## NiRhAgCu3 (I4/mmm)
SevenNet-0 (machine-learned potential) results
speed of sound (shear waves, polycrystal): 2.017 km/s
elastic Debye temperature θ_D: 287.0 K

## AgAuSb2Te2 (Cm)
PBEsol results
speed of sound (shear waves, polycrystal): 1.414 km/s
elastic Debye temperature θ_D: 158.6 K

## Cs2Rh2SeS3 (Cm)
MACE-MPA-0 (machine-learned potential) results
speed of sound (shear waves, polycrystal): 2.290 km/s
elastic Debye temperature θ_D: 264.3 K

## Sr8BiSb3O2 (Amm2)
MACE-MPA-0 (machine-learned potential) results
speed of sound (shear waves, polycrystal): 2.287 km/s
elastic Debye temperature θ_D: 239.6 K

## Rb3KGa4H4 (Pm)
SevenNet-l3i5+D3(BJ) (machine-learned potential) results
speed of sound (shear waves, polycrystal): 1.795 km/s
elastic Debye temperature θ_D: 212.2 K

## Cd2Zn4S2Te3Se (C2)
PET-OMat-S (machine-learned potential) results
speed of sound (shear waves, polycrystal): 1.931 km/s
elastic Debye temperature θ_D: 221.9 K

## Mn2Ni12AlCd (I4/mmm)
MACE-MPA-0 (machine-learned potential) results
speed of sound (shear waves, polycrystal): 3.107 km/s
elastic Debye temperature θ_D: 453.7 K

## Ti3CrCuTe8 (R3m)
SevenNet-l3i5 (machine-learned potential) results
speed of sound (shear waves, polycrystal): 1.487 km/s
elastic Debye temperature θ_D: 165.9 K

## K4In3GaS8 (P1)
MACE-MPA-0 (machine-learned potential) results
speed of sound (shear waves, polycrystal): 2.094 km/s
elastic Debye temperature θ_D: 225.8 K

## Rh2CoAl3 (P4/mmm)
PBEsol results
speed of sound (shear waves, polycrystal): 3.885 km/s
elastic Debye temperature θ_D: 553.6 K

## CoNiPt2 (P-1)
EAM (force field) results
speed of sound (shear waves, polycrystal): 1.871 km/s
elastic Debye temperature θ_D: 269.2 K

## Rb2Hg4ScAlTe8 (P222)
MACE-MPA-0 (machine-learned potential) results
speed of sound (shear waves, polycrystal): 1.018 km/s
elastic Debye temperature θ_D: 97.88 K

## Sr4Rh2Au2CN (I4/mmm)
PET-OMat-S (machine-learned potential) results
speed of sound (shear waves, polycrystal): 2.106 km/s
elastic Debye temperature θ_D: 246.4 K

## ZrTi2Co2Si3 (Cmcm)
MACE-MPA-0 (machine-learned potential) results
speed of sound (shear waves, polycrystal): 3.860 km/s
elastic Debye temperature θ_D: 528.0 K

## CdZnSiGeAs4 (I-4)
PBEsol results
speed of sound (shear waves, polycrystal): 2.606 km/s
elastic Debye temperature θ_D: 303.2 K

## Mg3La3Cu3As5P (P31m)
PET-MAD-S 1.6 (machine-learned potential) results
speed of sound (shear waves, polycrystal): 2.736 km/s
elastic Debye temperature θ_D: 322.6 K

## NiRu7 (P-6m2)
MACE-MPA-0 (machine-learned potential) results
speed of sound (shear waves, polycrystal): 3.846 km/s
elastic Debye temperature θ_D: 535.0 K

## Cr3W3Os2S8 (P1)
r2SCAN results
speed of sound (shear waves, polycrystal): 2.904 km/s
elastic Debye temperature θ_D: 390.4 K

## Mn2Pd3Ag5Au (Cm)
PET-OMat-S (machine-learned potential) results
speed of sound (shear waves, polycrystal): 1.899 km/s
elastic Debye temperature θ_D: 249.3 K

## Mn4Ga4AlIn3 (Imm2)
MACE-MPA-0 (machine-learned potential) results
remark: not the ground state
speed of sound (shear waves, polycrystal): 2.652 km/s
elastic Debye temperature θ_D: 331.9 K

## BaMo2WSe3 (P2_1/m)
PET-MAD-S 1.6 (machine-learned potential) results
speed of sound (shear waves, polycrystal): 1.898 km/s
elastic Debye temperature θ_D: 221.4 K

## GaAl5P3Sb3 (Pmm2)
r2SCAN results
speed of sound (shear waves, polycrystal): 3.329 km/s
elastic Debye temperature θ_D: 378.8 K

## Ti4TaFe5 (P4/mmm)
r2SCAN results
remark: doubtful
speed of sound (shear waves, polycrystal): 3.128 km/s
elastic Debye temperature θ_D: 424.4 K

## BaPtGaPbGe (Aem2)
PBEsol results
speed of sound (shear waves, polycrystal): 1.868 km/s
elastic Debye temperature θ_D: 215.9 K